Relaxed structures from a DFT study of a Si dangling bond (backed by two Si and one Ge, a model of the Pb1 centre) near the interface of SiO2 on Si0.5Ge0.5(001) strained to Si

They can include metastable forms and reference structures, such as a clean host or a free molecule. Learned potentials proposed many of the starting structures, and made any amorphous part.

A reaction's end (ClGe44H5O69Si89), relaxed in r2SCAN:
208
Lattice="10.8886 0 0 0 10.8886 0 0.5626 0.159 30.5215" pbc="T T T"
O 2.856 8.169 0.128
O 8.37 2.676 0.25
Si 4.401 4.15 0.63
Si 1.683 7.094 0.579
Si 3.933 9.328 0.614
Si 1.315 1.257 0.704
Si 9.138 9.113 0.743
Si 7.28 1.548 0.766
Si 9.434 3.796 0.837
Si 7.496 7.361 0.756
Si 2.793 5.401 1.857
Ge 5.613 8.239 1.938
Si 8.301 5.507 1.996
Ge 0.135 8.238 1.962
Si 2.809 10.889 1.993
Ge 5.718 2.806 2.053
Si 8.277 10.829 2.118
Ge 0.095 2.645 2.171
Ge 4.194 6.773 3.299
Ge 4.21 1.397 3.357
Si 1.524 4.094 3.389
Ge 9.704 6.802 3.427
Si 1.485 9.565 3.423
Si 7.012 4.172 3.475
Si 6.87 9.563 3.481
Ge 9.613 1.278 3.559
Si 2.867 8.186 4.738
Si 2.878 2.776 4.784
Ge 0.162 5.405 4.848
Ge 5.543 5.445 4.829
Si 8.296 8.203 4.792
Si 8.313 2.777 4.857
Ge 0.139 10.819 4.925
Ge 5.522 10.908 4.869
Ge 1.54 1.393 6.221
Ge 6.95 1.407 6.247
Si 4.18 4.095 6.234
Ge 1.556 6.829 6.21
Ge 6.961 6.837 6.22
Si 4.143 9.521 6.217
Si 9.654 4.08 6.26
Si 9.6 9.499 6.269
Si 2.854 5.434 7.639
Si 8.287 5.424 7.619
Ge 5.564 8.225 7.632
Ge 11.024 8.182 7.639
Si 2.829 10.866 7.627
Si 8.276 10.878 7.642
Ge 0.149 2.751 7.662
Ge 5.57 2.786 7.656
Ge 4.169 1.371 9.019
Ge 9.63 6.787 9.033
Si 1.496 9.542 9.045
Ge 9.621 1.361 9.063
Si 1.532 4.092 9.05
Si 6.968 4.112 9.057
Ge 4.189 6.821 9.056
Si 6.932 9.564 9.052
Si 2.872 2.76 10.447
Ge 11.011 5.392 10.443
Si 2.84 8.222 10.448
Si 8.279 8.191 10.401
Si 8.29 2.771 10.464
Ge 5.586 5.434 10.472
Ge 5.541 10.906 10.454
Ge 11.005 10.851 10.477
Ge 1.541 1.37 11.848
Ge 1.519 6.785 11.829
Si 9.574 9.5 11.831
Ge 6.91 1.421 11.875
Si 4.207 4.086 11.87
Si 9.636 4.088 11.88
Ge 6.983 6.835 11.872
Si 4.155 9.582 11.857
Ge 11.046 2.749 13.248
Si 2.889 5.433 13.248
Ge 10.926 8.1 13.197
Ge 5.569 8.264 13.215
Si 8.214 10.842 13.199
Si 8.311 5.432 13.291
Si 2.839 10.895 13.314
Ge 5.555 2.807 13.37
Ge 9.599 1.301 14.537
Si 1.421 9.434 14.521
Si 1.565 4.088 14.636
Ge 4.234 6.869 14.629
Si 6.902 9.567 14.684
Ge 4.162 1.4 14.8
Si 6.989 4.177 14.758
Ge 9.607 6.784 14.776
Si 10.923 10.717 15.84
Si 8.336 2.699 16.01
Si 2.756 8.184 15.964
Ge 11.093 5.37 16.096
Ge 5.768 5.727 16.131
Si 8.251 8.268 16.1
Si 3.017 3.006 16.169
Ge 5.58 10.896 16.19
O 1.178 0.76 16.563
Si 10.165 3.503 17.235
Si 7.273 1.185 17.433
Si 4.179 4.606 17.354
Si 1.783 6.588 17.385
Si 3.914 9.628 17.366
Si 9.43 9.8 17.379
Si 0.887 1.882 17.696
O 2.338 2.612 17.667
Ge 6.866 7.238 17.737
O 3.017 5.64 17.904
O 8.391 10.968 17.915
H 3.013 10.582 18.064
O 4.898 3.917 18.64
O 6.772 2.034 18.733
O 1.056 7.22 18.694
O 10.054 9.089 18.72
Si 5.273 8.568 18.88
O 0.484 1.11 19.058
Cl 10.13 3.864 19.292
O 7.399 4.579 19.3
Si 6.255 3.433 19.366
O 9.463 6.589 19.363
Si 10.604 7.731 19.43
Si 7.921 6.102 19.603
O 5.918 9.838 19.718
O 4.719 7.521 20.028
Si 11.021 1.124 20.637
O 5.875 3.152 20.897
O 9.419 1.055 20.961
O 11.018 8.07 20.954
O 7.739 6.319 21.218
Si 5.675 10.375 21.233
O 0.781 10.653 21.25
O 4.737 0.793 21.316
O 0.772 2.429 21.305
O 3.325 2.949 21.574
Si 4.548 7.647 21.642
Si 4.79 2.343 21.774
O 7.11 10.784 21.823
Si 10.985 9.358 21.933
O 1.603 4.877 21.966
O 3.033 7.213 22.009
O 4.924 9.179 22.045
Si 8.653 0.199 22.117
Si 1.847 3.263 22.151
O 9.426 9.673 22.256
O 5.527 6.659 22.456
Si 7.03 6.116 22.667
Si 2.356 6.005 22.851
O 7.038 4.564 23.15
O 5.31 2.51 23.3
O 0.871 9.062 23.31
O 8.739 1.004 23.51
O 3.534 5.208 23.626
O 1.634 2.767 23.671
O 7.713 6.986 23.855
O 1.386 6.603 23.993
Si 6.278 3.512 24.13
H 2.064 3.234 24.395
Si 0.704 7.978 24.493
O 10.048 7.676 24.754
Si 8.148 1.222 24.989
O 7.288 2.594 24.992
O 5.401 4.369 25.19
Si 3.979 5.121 25.167
Si 8.591 7.206 25.198
O 7.242 10.818 25.417
O 4.095 6.59 25.815
O 1.362 8.534 25.842
O 2.806 4.225 25.851
O 9.405 1.423 25.987
O 8.69 5.8 26.016
O 7.997 8.376 26.161
O 5.479 8.848 26.201
H 2.804 10.566 26.314
Si 6.927 9.569 26.411
O 0.809 2.7 26.673
Si 4.594 7.677 26.91
Si 2.16 9.408 26.943
Si 10.204 2.231 27.129
Si 2.085 3.571 27.139
O 9.383 3.596 27.467
Si 8.991 5.175 27.481
O 3.303 8.41 27.561
O 3.166 2.612 27.856
O 5.322 4.171 27.927
O 6.957 10.181 27.919
O 5.47 6.852 28.008
O 1.678 4.773 28.128
O 10.226 6.023 28.141
O 1.128 9.942 28.074
O 5.435 1.466 28.245
O 10.385 1.183 28.36
O 7.648 5.343 28.363
Si 4.618 2.83 28.526
Si 6.06 5.462 28.602
Si 6.193 0.235 28.991
Si 0.601 5.545 29.048
Si 11.046 10.765 29.073
O 9.926 9.756 29.687
O 1.399 6.752 29.773
H 7.759 7.29 29.847
O 5.116 10.219 29.803
O 7.268 0.912 29.983
O 4.469 3.127 30.113
O 10.898 4.499 30.117
H 2.446 2.324 30.232
O 5.764 5.403 30.204
O 0.97 0.342 30.386

A reaction's end (ClGe44H6O69Si89, net moment 1 μB), relaxed in HSE06:
209
Lattice="10.8886 0 0 0 10.8886 0 0.5626 0.159 30.5215" pbc="T T T"
O 2.863 8.147 0.157
O 8.364 2.666 0.279
Si 4.382 4.145 0.649
Si 1.691 7.074 0.603
Si 3.931 9.31 0.643
Si 1.313 1.215 0.71
Si 7.272 1.537 0.776
Si 7.504 7.343 0.784
Si 9.138 9.101 0.756
Si 9.434 3.778 0.858
Si 2.797 5.396 1.891
Si 8.304 5.488 2.018
Ge 0.133 8.223 1.974
Ge 5.62 8.222 1.956
Si 2.796 10.858 2.018
Ge 5.703 2.787 2.059
Si 8.273 10.815 2.123
Ge 0.109 2.625 2.174
Ge 4.203 6.762 3.321
Ge 4.204 1.376 3.369
Si 1.532 4.076 3.404
Ge 9.708 6.785 3.441
Si 1.483 9.539 3.445
Si 7.008 4.151 3.481
Si 6.878 9.548 3.492
Ge 9.619 1.26 3.56
Si 2.883 2.76 4.797
Ge 5.551 5.429 4.841
Si 2.874 8.17 4.753
Si 8.303 8.189 4.8
Si 8.318 2.759 4.855
Ge 0.17 5.388 4.858
Ge 0.139 10.803 4.936
Ge 5.527 10.892 4.876
Ge 1.545 1.377 6.231
Ge 6.963 1.388 6.249
Si 4.189 4.079 6.244
Ge 1.57 6.808 6.221
Ge 6.973 6.819 6.228
Si 4.152 9.505 6.224
Si 9.659 4.061 6.259
Si 9.606 9.48 6.278
Si 2.87 5.417 7.648
Si 8.3 5.401 7.62
Ge 0.149 8.165 7.641
Ge 5.576 8.21 7.636
Si 2.839 10.848 7.629
Si 8.288 10.861 7.646
Ge 0.155 2.741 7.668
Ge 5.586 2.769 7.657
Ge 4.182 1.354 9.013
Ge 9.651 6.76 9.028
Si 1.512 9.524 9.046
Ge 9.631 1.346 9.068
Si 1.547 4.079 9.056
Si 6.987 4.09 9.059
Ge 4.204 6.807 9.063
Si 6.95 9.545 9.053
Si 2.888 2.743 10.44
Si 8.304 8.167 10.387
Ge 5.555 10.89 10.445
Si 8.304 2.753 10.474
Ge 5.607 5.415 10.468
Ge 11.038 5.386 10.455
Si 2.854 8.209 10.452
Ge 11.028 10.843 10.472
Si 9.6 9.48 11.806
Ge 1.567 1.356 11.85
Ge 6.909 1.403 11.877
Si 4.218 4.071 11.858
Si 9.667 4.064 11.877
Ge 1.542 6.785 11.851
Ge 7.014 6.811 11.86
Si 4.17 9.573 11.852
Si 2.912 5.41 13.25
Ge 10.966 8.135 13.212
Ge 5.588 8.24 13.183
Si 8.222 10.796 13.159
Ge 11.077 2.729 13.258
Si 8.35 5.413 13.275
Si 2.874 10.891 13.32
Ge 5.548 2.795 13.368
Ge 9.619 1.237 14.482
Ge 4.277 6.844 14.612
Si 1.475 9.456 14.565
Si 1.597 4.07 14.654
Si 7.021 4.143 14.718
Ge 9.648 6.783 14.744
Si 6.921 9.529 14.651
Ge 4.163 1.401 14.832
Si 8.38 2.659 15.929
Si 10.944 10.731 15.865
Si 2.823 8.164 15.959
Ge 11.136 5.403 16.081
Ge 5.828 5.702 16.101
Si 8.261 8.222 16.064
Ge 5.632 10.882 16.148
Si 3.003 2.997 16.243
O 1.031 0.921 16.61
Si 10.032 3.655 17.204
Si 4.008 9.598 17.34
Si 9.447 9.73 17.341
Si 7.34 1.149 17.379
Si 4.26 4.588 17.359
Si 1.862 6.573 17.386
Si 0.745 2.053 17.739
O 2.237 2.706 17.716
Ge 6.967 7.152 17.769
O 3.1 5.63 17.901
O 8.432 10.916 17.877
H 3.093 10.55 18.028
O 5.093 3.991 18.628
O 6.831 1.988 18.679
O 1.142 7.199 18.703
O 10.01 8.926 18.658
Si 5.371 8.55 18.867
O 11.186 1.251 19.066
Si 6.411 3.396 19.345
O 7.676 4.425 19.341
Si 10.667 7.656 19.425
O 9.644 6.388 19.472
Si 8.068 5.986 19.639
O 5.994 9.835 19.701
O 4.758 7.551 20.018
Si 10.966 1.249 20.659
O 5.987 3.116 20.863
O 11.073 8.134 20.913
O 9.388 1.223 21.062
O 4.703 0.831 21.181
O 0.796 2.58 21.193
O 7.747 6.259 21.218
Si 5.674 10.433 21.175
O 0.73 10.765 21.233
O 3.388 3.064 21.374
Si 4.581 7.718 21.62
Si 4.808 2.37 21.665
O 7.066 10.911 21.814
Si 10.947 9.432 21.864
O 1.644 4.932 21.997
O 3.071 7.267 21.984
O 4.909 9.262 22.002
Si 8.619 0.251 22.119
Si 1.944 3.307 22.05
O 9.365 9.706 22.081
O 5.574 6.783 22.458
H 10.796 4.82 22.7
Si 7.03 6.132 22.675
Si 2.401 6.092 22.858
O 5.221 2.501 23.222
O 6.852 4.603 23.168
O 0.767 9.156 23.277
Cl 9.799 4.362 23.378
O 1.856 2.679 23.526
O 8.754 0.881 23.588
O 3.556 5.293 23.648
O 1.392 6.717 23.939
O 7.749 6.974 23.859
Si 6.166 3.48 24.102
H 2.129 3.17 24.305
Si 0.684 8.071 24.464
O 10.057 7.72 24.806
O 7.227 2.564 24.895
Si 8.086 1.201 25.01
O 5.283 4.238 25.225
Si 3.927 5.096 25.198
Si 8.596 7.228 25.214
O 7.148 10.833 25.455
O 2.692 4.23 25.803
O 1.397 8.653 25.77
O 4.09 6.532 25.894
O 9.302 1.449 26.042
O 8.681 5.852 26.073
O 7.966 8.407 26.143
O 5.441 8.818 26.237
Si 6.875 9.566 26.433
H 2.857 10.614 26.411
O 0.764 2.666 26.678
Si 4.561 7.655 26.958
Si 2.16 9.443 26.952
Si 2.029 3.564 27.118
Si 10.153 2.236 27.156
O 9.376 3.625 27.496
Si 8.979 5.202 27.522
O 3.253 8.389 27.568
O 3.153 2.648 27.823
O 6.904 10.178 27.94
O 5.322 4.178 27.955
O 1.621 4.76 28.109
O 5.437 6.857 28.073
O 1.089 9.947 28.059
O 10.204 6.041 28.203
O 5.391 1.473 28.288
O 10.347 1.177 28.376
O 7.63 5.359 28.392
Si 4.586 2.85 28.535
Si 6.046 5.466 28.642
Si 6.161 0.241 29.016
Si 0.589 5.532 29.073
Si 11.017 10.757 29.076
O 9.913 9.74 29.699
O 1.423 6.71 29.799
O 5.1 10.226 29.844
H 7.77 7.267 29.878
O 7.251 0.915 29.99
O 4.405 3.163 30.115
O 10.897 4.485 30.142
H 2.478 2.251 30.232
O 5.764 5.393 30.241
O 0.948 0.325 30.387

A reaction's end (ClGe44H6O69Si89, net moment 1 μB), relaxed in HSE06:
209
Lattice="10.8886 0 0 0 10.8886 0 0.5626 0.159 30.5215" pbc="T T T"
O 2.866 8.159 0.145
O 8.37 2.676 0.269
Si 4.404 4.159 0.633
Si 1.694 7.086 0.59
Si 3.938 9.319 0.628
Si 1.321 1.235 0.707
Si 9.147 9.112 0.75
Si 7.281 1.545 0.771
Si 7.509 7.355 0.775
Si 9.436 3.79 0.852
Si 2.805 5.404 1.871
Ge 5.622 8.232 1.948
Si 8.306 5.5 2.012
Ge 0.139 8.232 1.968
Si 2.804 10.87 2.005
Ge 5.715 2.801 2.054
Si 8.279 10.825 2.12
Ge 0.107 2.635 2.172
Ge 4.202 6.772 3.311
Ge 4.208 1.39 3.358
Si 1.534 4.089 3.391
Ge 9.709 6.798 3.434
Si 1.487 9.552 3.435
Si 7.012 4.165 3.48
Si 6.877 9.559 3.485
Ge 9.618 1.273 3.56
Si 2.872 8.18 4.746
Si 2.882 2.771 4.786
Ge 0.169 5.398 4.849
Ge 5.547 5.439 4.835
Si 8.3 8.2 4.793
Si 8.316 2.772 4.856
Ge 0.14 10.812 4.928
Ge 5.524 10.904 4.868
Ge 1.545 1.387 6.221
Ge 6.955 1.401 6.245
Si 4.182 4.09 6.236
Ge 1.562 6.82 6.214
Ge 6.967 6.832 6.221
Si 4.147 9.518 6.218
Si 9.657 4.075 6.257
Si 9.601 9.493 6.271
Si 2.859 5.426 7.64
Si 8.293 5.417 7.615
Ge 5.567 8.221 7.63
Ge 11.028 8.176 7.635
Si 2.834 10.86 7.626
Si 8.279 10.872 7.641
Ge 0.151 2.745 7.659
Ge 5.575 2.781 7.652
Ge 4.173 1.367 9.015
Si 1.536 4.085 9.047
Ge 9.634 6.782 9.029
Si 1.5 9.536 9.039
Si 6.936 9.559 9.049
Ge 9.623 1.356 9.061
Si 6.974 4.107 9.051
Ge 4.192 6.817 9.054
Si 2.876 2.756 10.44
Ge 11.016 5.388 10.437
Si 2.841 8.219 10.443
Si 8.282 8.187 10.393
Ge 5.546 10.902 10.449
Si 8.292 2.767 10.46
Ge 5.592 5.428 10.464
Ge 11.009 10.844 10.469
Ge 1.546 1.363 11.838
Ge 1.524 6.78 11.826
Si 9.577 9.494 11.821
Si 4.154 9.58 11.848
Ge 6.914 1.416 11.873
Si 4.212 4.081 11.859
Si 9.637 4.086 11.87
Ge 6.986 6.831 11.864
Ge 11.051 2.746 13.231
Si 2.898 5.427 13.237
Ge 10.928 8.097 13.191
Ge 5.568 8.26 13.202
Si 8.221 10.832 13.19
Si 8.313 5.428 13.279
Si 2.842 10.89 13.305
Ge 5.555 2.803 13.363
Ge 9.607 1.299 14.521
Si 1.425 9.434 14.514
Si 1.571 4.083 14.616
Ge 4.236 6.866 14.62
Si 6.99 4.177 14.744
Si 6.902 9.561 14.668
Ge 4.16 1.394 14.792
Ge 9.604 6.781 14.765
Si 10.924 10.714 15.828
Si 8.336 2.694 15.981
Si 2.758 8.181 15.955
Ge 11.1 5.365 16.068
Ge 5.773 5.727 16.122
Si 8.239 8.259 16.087
Si 3.011 3.002 16.157
Ge 5.583 10.888 16.174
O 1.172 0.737 16.578
Si 10.166 3.497 17.197
Si 4.175 4.603 17.338
Si 9.419 9.795 17.35
Si 7.275 1.186 17.407
Si 1.781 6.582 17.368
Si 3.921 9.622 17.356
O 2.33 2.609 17.647
Si 0.882 1.88 17.685
Ge 6.867 7.232 17.739
O 3.015 5.638 17.883
O 8.391 10.968 17.883
H 3.022 10.579 18.047
O 4.9 3.918 18.621
O 6.774 2.047 18.695
O 1.042 7.212 18.667
O 10.048 9.078 18.681
Si 5.274 8.571 18.881
O 0.47 1.138 19.059
Cl 10.115 3.877 19.242
Si 6.252 3.432 19.349
O 7.391 4.582 19.306
O 9.46 6.598 19.385
Si 10.603 7.738 19.41
Si 7.923 6.099 19.611
O 5.911 9.843 19.714
O 4.721 7.533 20.033
Si 11.01 1.159 20.636
O 5.868 3.133 20.872
O 11.039 8.109 20.918
O 9.412 1.09 20.971
O 7.734 6.311 21.223
Si 5.669 10.385 21.225
O 0.772 10.693 21.249
O 4.718 0.791 21.305
O 0.759 2.469 21.293
O 3.317 2.959 21.544
Si 4.555 7.662 21.644
Si 4.776 2.342 21.752
O 7.102 10.809 21.806
Si 10.979 9.385 21.906
O 1.612 4.894 21.974
O 3.043 7.224 22.01
O 4.927 9.192 22.044
Si 8.645 0.21 22.105
Si 1.849 3.279 22.139
O 9.414 9.682 22.205
O 5.538 6.687 22.464
Si 7.03 6.12 22.673
Si 2.357 6.027 22.854
O 7.003 4.57 23.151
O 5.287 2.513 23.276
O 0.847 9.086 23.289
O 8.736 0.974 23.518
H 9.939 4.202 23.639
O 3.527 5.232 23.638
O 1.657 2.76 23.651
O 7.732 6.972 23.859
O 1.378 6.637 23.977
Si 6.25 3.505 24.117
H 2.063 3.232 24.381
Si 0.699 8.011 24.477
O 10.05 7.706 24.765
Si 8.134 1.218 24.986
O 7.267 2.582 24.961
O 5.372 4.339 25.189
Si 3.966 5.116 25.175
Si 8.599 7.218 25.203
O 7.23 10.823 25.431
O 2.782 4.231 25.848
O 4.104 6.576 25.833
O 1.375 8.579 25.809
O 9.385 1.442 25.984
O 8.713 5.822 26.031
O 7.987 8.385 26.155
O 5.474 8.842 26.214
H 2.821 10.588 26.342
Si 6.916 9.572 26.419
O 0.803 2.692 26.678
Si 4.588 7.672 26.92
Si 2.162 9.421 26.938
Si 10.194 2.233 27.128
Si 2.074 3.57 27.139
O 9.389 3.606 27.469
Si 8.998 5.184 27.491
O 3.29 8.405 27.551
O 3.168 2.626 27.852
O 5.334 4.169 27.936
O 6.938 10.186 27.925
O 5.457 6.85 28.024
O 1.659 4.762 28.131
O 1.116 9.939 28.063
O 10.225 6.024 28.168
O 10.372 1.172 28.347
O 5.42 1.47 28.273
O 7.646 5.354 28.357
Si 4.613 2.841 28.534
Si 6.061 5.464 28.608
Si 6.186 0.238 29.005
Si 0.601 5.538 29.064
Si 11.039 10.762 29.066
O 9.931 9.753 29.695
O 1.417 6.73 29.789
O 5.122 10.222 29.828
H 7.776 7.274 29.868
O 7.267 0.914 29.988
O 4.447 3.155 30.114
O 10.898 4.501 30.137
H 2.49 2.29 30.249
O 5.776 5.402 30.209
O 0.968 0.347 30.37

A reaction's end (ClGe44H5O69Si89), relaxed in HSE06:
208
Lattice="10.8886 0 0 0 10.8886 0 0.5626 0.159 30.5215" pbc="T T T"
O 2.868 8.159 0.148
O 8.372 2.675 0.272
Si 4.408 4.159 0.634
Si 1.695 7.086 0.593
Si 3.94 9.319 0.632
Si 1.324 1.235 0.71
Si 7.283 1.544 0.774
Si 7.511 7.354 0.778
Si 9.149 9.112 0.753
Si 9.438 3.789 0.855
Si 2.808 5.403 1.873
Si 8.308 5.5 2.015
Ge 0.141 8.231 1.971
Ge 5.624 8.231 1.951
Si 2.807 10.869 2.009
Ge 5.717 2.801 2.057
Si 8.281 10.824 2.124
Ge 0.109 2.634 2.174
Ge 4.204 6.771 3.314
Ge 4.21 1.39 3.361
Si 1.536 4.088 3.393
Ge 9.71 6.798 3.438
Si 1.489 9.552 3.438
Si 7.014 4.165 3.483
Si 6.878 9.559 3.488
Ge 9.619 1.273 3.563
Si 2.873 8.18 4.749
Si 2.883 2.771 4.789
Ge 5.548 5.439 4.838
Si 8.302 8.2 4.797
Si 8.317 2.772 4.859
Ge 0.171 5.397 4.852
Ge 0.141 10.812 4.931
Ge 5.526 10.904 4.871
Ge 1.545 1.388 6.224
Ge 6.956 1.401 6.248
Si 4.183 4.09 6.239
Ge 1.563 6.82 6.217
Ge 6.968 6.832 6.224
Si 4.147 9.518 6.221
Si 9.658 4.075 6.26
Si 9.602 9.493 6.274
Si 2.86 5.426 7.644
Si 8.293 5.417 7.618
Ge 5.568 8.221 7.633
Ge 11.028 8.176 7.638
Si 2.834 10.86 7.629
Si 8.279 10.872 7.644
Ge 0.152 2.745 7.662
Ge 5.575 2.781 7.656
Ge 4.173 1.366 9.018
Si 1.536 4.085 9.05
Ge 9.634 6.782 9.032
Si 1.5 9.536 9.042
Ge 9.623 1.357 9.064
Si 6.974 4.107 9.054
Ge 4.192 6.817 9.057
Si 6.937 9.559 9.052
Si 2.876 2.755 10.443
Ge 11.016 5.388 10.441
Si 2.841 8.219 10.446
Si 8.282 8.187 10.396
Si 8.291 2.767 10.462
Ge 5.592 5.428 10.467
Ge 11.008 10.845 10.472
Ge 5.545 10.901 10.453
Ge 1.545 1.363 11.841
Ge 1.523 6.781 11.829
Si 9.576 9.494 11.824
Ge 6.913 1.417 11.875
Si 4.211 4.081 11.862
Si 9.636 4.086 11.873
Ge 6.985 6.832 11.867
Si 4.153 9.58 11.851
Ge 11.048 2.746 13.235
Si 2.896 5.427 13.239
Ge 10.927 8.098 13.194
Ge 5.567 8.26 13.205
Si 8.219 10.832 13.192
Si 8.312 5.428 13.282
Si 2.841 10.89 13.308
Ge 5.553 2.804 13.366
Ge 9.604 1.298 14.524
Si 1.424 9.434 14.517
Si 1.568 4.083 14.619
Ge 4.234 6.865 14.623
Si 6.989 4.177 14.747
Si 6.9 9.562 14.672
Ge 4.159 1.395 14.795
Ge 9.602 6.782 14.768
Si 10.923 10.714 15.831
Si 8.334 2.693 15.985
Si 2.758 8.181 15.957
Ge 11.097 5.366 16.071
Ge 5.772 5.728 16.125
Si 8.237 8.261 16.09
Si 3.008 3.002 16.158
Ge 5.581 10.889 16.179
O 1.171 0.739 16.579
Si 10.164 3.498 17.2
Si 4.173 4.604 17.339
Si 7.273 1.188 17.413
Si 1.779 6.582 17.371
Si 3.919 9.621 17.36
Si 9.418 9.796 17.354
O 2.328 2.61 17.649
Si 0.88 1.881 17.686
Ge 6.866 7.232 17.742
O 3.013 5.639 17.885
O 8.389 10.969 17.887
H 3.02 10.577 18.051
O 4.896 3.917 18.622
O 6.772 2.047 18.702
O 1.041 7.212 18.671
O 10.045 9.077 18.684
Si 5.272 8.57 18.886
O 0.468 1.139 19.06
Cl 10.107 3.875 19.244
O 7.384 4.582 19.315
Si 6.245 3.432 19.354
O 9.459 6.597 19.387
Si 10.601 7.738 19.413
Si 7.922 6.098 19.616
O 5.905 9.844 19.719
O 4.723 7.531 20.038
Si 11.008 1.16 20.637
O 5.853 3.134 20.876
O 11.035 8.11 20.921
O 9.41 1.091 20.972
O 7.737 6.313 21.227
Si 5.668 10.384 21.231
O 4.715 0.788 21.317
O 0.755 2.471 21.291
O 0.771 10.694 21.25
O 3.308 2.95 21.579
Si 4.558 7.657 21.65
Si 4.771 2.339 21.765
O 7.102 10.809 21.808
Si 10.979 9.387 21.908
O 1.608 4.899 21.97
O 3.045 7.225 22.016
Si 8.645 0.212 22.109
Si 1.834 3.284 22.149
O 4.934 9.187 22.052
O 9.415 9.685 22.211
O 5.538 6.677 22.467
Si 7.034 6.117 22.677
Si 2.355 6.027 22.856
O 7.018 4.566 23.155
O 5.299 2.509 23.284
O 0.849 9.087 23.29
O 8.733 0.979 23.52
O 3.521 5.229 23.64
O 1.607 2.786 23.663
O 7.734 6.972 23.863
O 1.375 6.636 23.979
Si 6.26 3.505 24.123
H 2.026 3.248 24.393
Si 0.7 8.012 24.479
O 10.05 7.711 24.767
Si 8.138 1.218 24.991
O 7.273 2.584 24.973
O 5.376 4.344 25.187
Si 3.967 5.116 25.175
Si 8.602 7.217 25.205
O 7.236 10.822 25.436
O 4.105 6.577 25.832
O 1.378 8.579 25.81
O 2.787 4.23 25.853
O 9.392 1.44 25.985
O 8.722 5.818 26.028
O 7.988 8.38 26.161
O 5.476 8.842 26.216
H 2.823 10.587 26.346
Si 6.919 9.57 26.423
O 0.808 2.691 26.683
Si 4.59 7.671 26.92
Si 2.164 9.421 26.941
Si 10.199 2.231 27.13
Si 2.079 3.569 27.144
O 9.392 3.604 27.47
Si 9.002 5.183 27.49
O 3.292 8.404 27.553
O 3.172 2.624 27.856
O 5.339 4.167 27.937
O 6.941 10.183 27.929
O 5.458 6.847 28.023
O 1.664 4.761 28.136
O 1.118 9.938 28.066
O 10.229 6.022 28.168
O 5.425 1.468 28.275
O 10.375 1.171 28.35
O 7.65 5.355 28.354
Si 4.618 2.839 28.536
Si 6.065 5.462 28.608
Si 6.189 0.236 29.009
Si 0.604 5.537 29.067
Si 11.042 10.761 29.069
O 9.934 9.753 29.699
O 1.418 6.73 29.792
O 5.124 10.221 29.831
H 7.779 7.272 29.871
O 7.27 0.912 29.992
O 4.452 3.153 30.116
O 10.899 4.501 30.14
O 5.781 5.4 30.209
H 2.494 2.29 30.254
O 0.972 0.346 30.372
